When gaseous ZrCl3(OSiH3) (name: trichloro(siloxo)zirconium) is calculated with binary-encounter-Bethe (BEB) theory on Hartree-Fock orbitals with an ωB97M-V threshold (remark: not checked against measurements; Hartree-Fock's electronic state may differ from DFT's), the 100 eV total electron ionisation (EI) cross-section is 16.8 Å², the 200 eV total electron ionisation (EI) cross-section is 13.3 Å², the 500 eV total electron ionisation (EI) cross-section is 7.75 Å² and the 1000 eV total electron ionisation (EI) cross-section is 4.69 Å².